{"compound": "Bi3 Sb1 Se3 Te3", "system": "2D form", "method": "r²SCAN", "remark": "doubtful", "CBM depth below vacuum [eV]": 4.82}
{"compound": "Na2 O1", "space_group": "No. 224", "system": "in the Ag2O lattice", "method": "GGA-PBEsol", "remark": "without LO-TO splitting", "ω_max(Γ) [cm-1]": 596}
{"compound": "Ag5 Zn3", "space_group": "No. 6", "method": "GGA-PBEsol", "average distance from the Zn site to its 12 nearest neighbors [Å]": 2.778}
{"compound": "As1 O6 Pb1 Sb1", "space_group": "No. 149", "method": "MACE-MPA-0 (machine-learned potential)", "E_form [eV/atom]": -1.52}
{"compound": "As1 Ga2 In1 P2", "space_group": "No. 44", "method": "revPBE", "average electron effective mass [mₑ]": 0.04}
{"compound": "NiBr2", "space_group": "P-3m1", "system": "at 3 GPa", "method": "r²SCAN", "net spin moment [μB per atom]": 0.67}
{"compound": "Ag6 Al1 Sb1", "space_group": "No. 25", "method": "PET-OMAD-S (machine-learned potential)", "lowest Γ-point phonon frequency excluding acoustic modes (imaginary reported as negative) [cm-1]": 59.34}
{"compound": "Bi1 Cs2 O4 Sb1", "space_group": "No. 5", "method": "GGA-PBEsol", "reciprocal of the direction-averaged inverse hole effective mass [mₑ]": 2.569}
{"compound": "δ-WN", "space_group": "No. 187", "method": "PET-OMAD-S (machine-learned potential)", "lowest Γ-point phonon frequency excluding acoustic modes (imaginary reported as negative) [cm-1]": 464.8}
{"compound": "C2 Ge1 Hf2 Sn1", "space_group": "No. 44", "method": "PET-MAD-S 1.6 (machine-learned potential)", "remark": "without LO-TO splitting", "ω_max(Γ) [cm-1]": 667}
{"compound": "Mo2 S1 Se2 Te1", "space_group": "No. 156", "method": "rSCAN", "remark": "doubtful: it includes the strain energy of another functional's geometry", "E_form [eV/atom]": -0.65}
{"compound": "Ga10 Pt2 Sc1 Y1", "space_group": "No. 47", "method": "GGA-PBEsol", "remark": "doubtful: it includes the strain energy of another functional's geometry", "E_form [eV/atom]": -0.57}